| formula | space group | case | functional | remark | result |
|---|---|---|---|---|---|
| Tl2NaSbO4 | I-4, tetragonal | - | HSE06 | - | calculated band gap E_g 3.24 eV |
| NbPt3 | Pm-3m, cubic | - | PBEsol | - | elastic stiffness constant C44 98.44 GPa; isotropic Poisson ratio (VRH) 0.355; aggregate compressional wave velocity V_P 4.682 km s⁻¹; transverse sound velocity v_t of the polycrystalline aggregate 2.218 km s⁻¹; Debye temperature derived from elastic moduli 298.6 K |
| HgCd4S3Se2 | Imm2 | - | HSE06 | - | calculated band gap E_g 1.44 eV |
| C8H20Cl4Se2Sn | P2_1/c, monoclinic | - | r2SCAN+D3(BJ)-ATM | - | calculated band gap E_g 3.06 eV |
| BaSrCo2O6 | P4/mmm | started as P4/mmm | AM05 | - | mean density of states in a window of roughly ±0.2 eV centred on E_F 0.713 states/eV per atom; spin polarization near the Fermi level -74.27 %; largest single-site spin moment (m_max) 1.896 μB |
| ZrTi2V6 | C2/m | at 10 GPa | r2SCAN | - | mean density of states in a window of roughly ±0.2 eV centred on E_F 1.409 states/eV per atom |
| CuFe4AlTe8 | P-42m, tetragonal | - | HSE06 | not the ground state | net magnetic moment μ 0.86 μ_B/atom |
| ScCr4C4 | I4/m, tetragonal | - | SevenNet-0 (machine-learned potential) | - | lowest optical phonon frequency at Γ (imaginary shown as negative) 146.4 cm^-1 |
| La2CrCo3P4 | P-4m2, tetragonal | - | optB88-vdW | - | spin polarization near the Fermi level 15.32 %; largest single-site spin moment (m_max) 2.458 μB |
| C14H4Te12 | P-1, triclinic | 4.5 GPa | rVV10 | - | mean density of states in a window of roughly ±0.4 eV centred on E_F 0.139 states/eV per atom |
| FeIr4In3 | P4/mmm, tetragonal | - | r2SCAN-L | - | calculated band gap E_g 0.00 eV |
| Pt7Co | Fm-3m, cubic | - | PBEsol | - | K_0 277 GPa |